DFT results

MS1 gives NaLaTi2O6 (space group R3) (remark: doubtful) a harmonic mean of the directional hole effective masses of 2.618 m₀.
HSE06 predicts that LaY3In4O12 (space group Pm) has a harmonic mean of the directional hole effective masses of 1.049 m₀ and a mixing energy relative to LaInO3 and YInO3 in the Pnma structure of 6.192 meV/atom.
rVV10 gives BaS2O6 (space group R3) a harmonic mean of the directional hole effective masses of 1.780 m₀, an arithmetic mean of the Voigt and Reuss shear moduli of 4.49 GPa, an E_VRH of 11.11 GPa, a c11 of 22.63 GPa and a c12 of 16.85 GPa.
rev-vdW-DF2 predicts that MoSeTe (space group R3m) has a harmonic mean of the directional hole effective masses of 1.147 m₀, an arithmetic mean of the Voigt and Reuss shear moduli of 30.67 GPa, an E_VRH of 74.65 GPa, a c11 of 149.1 GPa and a c12 of 36.54 GPa.
r2SCAN+rVV10 gives monoclinic Tl3TeCl (space group C2/m) a harmonic mean of the directional hole effective masses of 0.865 m₀.
r2SCAN predicts that monoclinic W2MoS5Se (space group Cm) has a harmonic mean of the directional hole effective masses of 0.706 m₀.
LDA gives monoclinic K2ScBiTe4 (space group P2/m) (remark: doubtful) a harmonic mean of the directional hole effective masses of 0.358 m₀.
LDA gives monoclinic Ca2SnGeSe4 (space group P2/m) a harmonic mean of the directional hole effective masses of 0.274 m₀, an arithmetic mean of the Voigt and Reuss shear moduli of 36.57 GPa, an E_VRH of 91.06 GPa, a ν (Hill average) of 0.245 and a longitudinal sound speed in the polycrystalline material of 4.662 km/s.
PBEsol predicts that Cs4SnPbSb4 (space group I222) (remark: doubtful: the gap is so narrow that the bands may be inverted) has a harmonic mean of the directional hole effective masses of 0.701 m₀.
r2SCAN+D3(BJ) predicts that trigonal Lu5YO9 (space group P31m) has a harmonic mean of the directional hole effective masses of 0.951 m₀.
N12 gives triclinic TlPS2Se2 (space group P1) (remark: doubtful) a harmonic mean of the directional hole effective masses of 0.726 m₀.
PBEsol gives monoclinic Cs5RbCl2Br4 (space group C2/m) (remark: doubtful) a harmonic mean of the directional hole effective masses of 1.623 m₀.
PBEsol predicts that Ag2H6P2IBr (space group Pm) has a harmonic mean of the directional hole effective masses of 1.284 m₀, an arithmetic mean of the Voigt and Reuss shear moduli of 4.26 GPa, an E_VRH of 11.22 GPa, a ν (Hill average) of 0.318 and a longitudinal sound speed in the polycrystalline material of 2.018 km/s.
r2SCAN gives Ba2ScTaO6 (space group P4/mmm) (remark: doubtful) a harmonic mean of the directional hole effective masses of 0.836 m₀.
optPBE-vdW gives triclinic HgIn2SeTe3 (space group P1) a harmonic mean of the directional hole effective masses of 0.133 m₀.
PBEsol gives monoclinic SrBiBS4 (space group C2/m) a harmonic mean of the directional hole effective masses of 0.579 m₀.
optPBE-vdW predicts that rhombohedral Sr4TeSe3 (space group R-3m) has a harmonic mean of the directional hole effective masses of 0.532 m₀.
WC gives ZnBiS2Cl (space group C2/m) a harmonic mean of the directional hole effective masses of 0.504 m₀.
OFR2 predicts that cubic Cs2SiH6 (space group Fm-3m) has a harmonic mean of the directional hole effective masses of 1.912 m₀.
BEEF-vdW predicts that Sb2O2Se (space group I4/mmm) (remark: doubtful: the gap is so narrow that the bands may be inverted) has a harmonic mean of the directional hole effective masses of 0.622 m₀.
LDA predicts that rhombohedral BaCaPBr (space group R-3m) has a harmonic mean of the directional hole effective masses of 3.883 m₀.
r2SCAN predicts that tetragonal MgZn4Te4S (space group I-4) has a harmonic mean of the directional hole effective masses of 0.330 m₀.
optPBE-vdW predicts that cubic Ba2YAuO6 (space group Fm-3m) (remark: doubtful) has a harmonic mean of the directional hole effective masses of 2.913 m₀.
GLLB-SC predicts that monoclinic Pb3CdSSe3 (space group Cm) has a harmonic mean of the directional hole effective masses of 0.297 m₀.
r2SCAN gives cubic Fr2CsCuF6 (space group Fm-3m) a harmonic mean of the directional hole effective masses of 1.775 m₀ and a highest spin moment of any atom of 1.222 Bohr magnetons.
vdW-DF2 gives monoclinic AuPS2 (space group Pm) (remark: doubtful) a harmonic mean of the directional hole effective masses of 1.056 m₀.
r2SCAN-L gives trigonal ZrTiS2Se2 (space group P3m1) a harmonic mean of the directional hole effective masses of 0.205 m₀.
PBEsol predicts that monoclinic NaAg3Cl2I2 (space group C2) has a harmonic mean of the directional hole effective masses of 0.752 m₀, an arithmetic mean of the Voigt and Reuss shear moduli of 3.06 GPa, an E_VRH of 8.66 GPa, a ν (Hill average) of 0.414 and a longitudinal sound speed in the polycrystalline material of 2.130 km/s.
TPSS predicts that Li2CdSiSe3Te (space group Cm) (remark: doubtful) has a harmonic mean of the directional hole effective masses of 1.002 m₀.
r2SCAN predicts that InGa3Al2Sb6 (space group Pmm2) has a harmonic mean of the directional hole effective masses of 0.109 m₀.
rVV10 predicts that monoclinic Th3Te3H3IBr2 (space group Cm) (remark: doubtful) has a harmonic mean of the directional hole effective masses of 0.956 m₀.
r2SCAN predicts that orthorhombic BaCdLa2O5 (space group Immm) has a harmonic mean of the directional hole effective masses of 1.070 m₀.